Calculated properties

DFT-PBEsol predicts that a neutral Te-on-Bi antisite (next to 1 Se and 5 Te) in a sheet of Bi2Sb2SeTe5 (20-atom cell) has a WF of 4.7 eV.

DFT (LDA) gives the (110) Heusler Co2MnSi surface (5.8 Å thick) a WF of 5.1 eV.

DFT-PBEsol predicts that the (110) PdPtFe2 surface [Pmmm] (4.3 Å thick) has a WF of 5.0 eV.

DFT-PBE predicts that the (111) face-centered cubic platinum surface (11.5 Å thick) has a WF of 5.7 eV. Measurements on it find a work function of 5.79 eV (single crystal, (111) face).

DFT (LDA) predicts that the (110) TiGeSi surface [Fdd2] (4.2 Å thick) has a WF of 4.7 eV.

DFT-PBE gives the (001) MnP-type zirconium monotelluride surface [Pnma] (7.0 Å thick) a WF of 3.8 eV.

rev-vdW-DF2 predicts that a sheet of NbWS4 [Cm] (2 layers) has a WF of 6.2 eV.

DFT-PBE predicts that an ultrathin sheet of Ta2PdS3Se3 (remark: doubtful) has a WF of 5.4 eV.

DFT (LDA) predicts that a (111)-oriented film of cobalt (Co) (~8 Å thick, outermost Co replaced by Rh) has a WF of 5.6 eV.

DFT-PBEsol gives a (111)-oriented film of gold (Au) (thickness ≈ 7 Å) a WF of 5.2 eV.

DFT-PBEsol gives the (010) Zr2SiGe surface [Pmn2_1] (21.0 Å thick) a WF of 2.7 eV.

optB86b-vdW predicts that an ultrathin sheet of TiPS3 [R-3] (1-layer) has a WF of 4.4 eV.

DFT-PBE gives the (100) FeTeSe surface [Pmn2_1] (7.4 Å thick) (remark: doubtful: the k-mesh, or the interpolation on it, may be too coarse) a WF of 4.8 eV.

DFT-PBE predicts that the (001) surface of MnFe6 [C2/m] (11.3 Å film) (remark: doubtful) has a WF of 4.2 eV.

DFT (LDA) gives the (001) Au2Pd surface [I4/mmm] (17.8 Å thick) a WF of 5.6 eV.

WC gives a (0001) film of HfSn2 (about 13 Å thick) a WF of 4.1 eV.

WC gives the (110) CuNi2Co surface [Pmm2] (6.0 Å thick) a WF of 5.1 eV.

DFT-PBEsol gives the (100) WTaSi4 surface [Cmmm] (9.1 Å thick) a WF of 4.3 eV.

DFT-PBE predicts that the (101) surface of Ni2B [I4/mcm] (4.8 Å film) has a WF of 5.0 eV.

DFT-PBE gives the (100) surface of Nb2CTe [Imm2] (4.8 Å film) a WF of 4.1 eV.

DFT-PBEsol predicts that an ultrathin sheet of ScSbSTe2 [R3m] (2 layers thick) (remark: doubtful) has a WF of 3.3 eV.

r²SCAN+rVV10 gives an ultrathin sheet of MoZrW2Se8 a WF of 5.6 eV.

DFT-PBEsol predicts that the (11-20) surface of Y2Ni2BiSb [R3m] (6.7 Å film) has a WF of 3.8 eV.

DFT-PBE predicts that the (010) FeB-type titanium monosilicide surface (7.3 Å thick) has a WF of 3.9 eV.